First-principles data

Within HSE06 on r2SCAN+rVV10 geometries, monoclinic P21/c Hf0.5Zr0.5O2 doped with 6.25% Ti on the cation sites (clamped to the polar phase's (001) plane at -3% biaxial strain, in its own lowest orientation, one quasi-random Hf15Zr15Ti2O64 cell) (remark: not checked against measurements) is found to have a calculated band gap E_g (counting any defect levels) of 4.82 eV. the monoclinic P21/c phase of ZrO2 with 6.25 cat.% Al, a compensating O-vacancy site fraction of 1.56% and an uncompensated one of 3.12% (stress-free, one quasi-random Zr30Al2O61 cell) was studied in HSE06 on r2SCAN+rVV10 geometries (remark: not checked against measurements), where its calculated band gap E_g (counting any defect levels) equals 1.52 eV. Al-doped m-HfO2 (P21/c, 12.5% cation substitution, 3.12% of O sites vacant for charge compensation, dopants filling successive cation planes normal to the polar-phase c axis) (stress-free, Hf28Al4O62 cell) was studied in HSE06 on r2SCAN+rVV10 geometries (remark: not checked against measurements), where its calculated band gap E_g (counting any defect levels) equals 5.91 eV. Sn-doped antipolar orthorhombic Pbca ZrO2 with 3.12% of the cation sites occupied by Sn (stress-free, one quasi-random Zr31SnO64 cell) was studied in DFT-LDA (remark: not checked against measurements), where its calculated band gap E_g (counting any defect levels) equals 3.69 eV. Within rev-vdW-DF2 with spin-orbit coupling, an α-In2Se3 vdW bilayer stacked AbBcA BaCcB with fourfold coordination in the two outer cation planes (under a vertical pressure of 1 GPa, sites lettered from the bottom, anions in capitals) (remark: not checked against measurements; a layer's own planes slip at some shifts, so it may keep its form only by symmetry) is found to have a calculated band gap E_g of 0.38 eV. Pca2₁ ZrO2 with 12.5% La on cation sites and 6.25% F on anion sites (stress-free, one quasi-random Zr28La4O60F4 cell) was studied in r2SCAN meta-GGA (remark: not checked against measurements), where its calculated band gap E_g (counting any defect levels) equals 4.34 eV. P42/nmc tetragonal ZrO2, Pb on 9.38% of cation sites, compensating O vacancies on 4.69% of O sites (stress-free, one quasi-random Zr29Pb3O61 cell) was studied in HSE06 hybrid DFT (remark: not checked against measurements; the tetragonal cell is distorted, and is tetragonal only on average), where its calculated band gap E_g (counting any defect levels) equals 4.28 eV. Within HSE06 hybrid DFT, cation-codoped polar orthorhombic HfO2 containing In (3.12% of cation sites) and Ta (3.12% of cation sites) (stress-free, one quasi-random Hf30InTaO64 cell) (remark: not checked against measurements) is found to have a calculated band gap E_g (counting any defect levels) of 5.42 eV. polar orthorhombic (space group No. 29) HfO2 with Zr on 75% of cation sites, the dopants arranged to fill adjacent cation planes normal to c in turn (stress-free, Zr24Hf8O64 cell, lowest unconstrained path found for polarization reversal in 32 formula units) was studied in HSE06 on r2SCAN+rVV10 geometries, where its calculated band gap E_g (at the transition state) equals 5.88 eV. layered hexagonal (held flat) AlN with B on 8.33% of the cation sites (clamped to the wurtzite phase's (0001) plane at -1% biaxial strain, one quasi-random Al44B4N48 cell) was studied in DFT (PBEsol) (remark: the same calculation in HSE06 missed its lab check), where its calculated band gap E_g (counting any defect levels) equals 3.62 eV. Within HSE06 on r2SCAN+rVV10 geometries, Pca2₁ ZrO2 with 6.25% Y on cation sites, compensated by vacancies on 1.56% of O sites ((001) film at +2% biaxial strain, one quasi-random Zr30Y2O63 cell, uniform polarization reversal with oxygen crossing the cation planes, through Pbcm) is found to have a calculated band gap E_g (at the transition state) of 4.47 eV. Within HSE06 on r2SCAN+rVV10 geometries, polar orthorhombic (Pca21) ZrO2 with Ce on 6.25% of the cation sites ((001) film at -2% biaxial strain, one quasi-random Zr30Ce2O64 cell, uniform polarization reversal with oxygen crossing the cation planes, through Pbcm) is found to have a calculated band gap E_g (at the transition state) of 3.99 eV.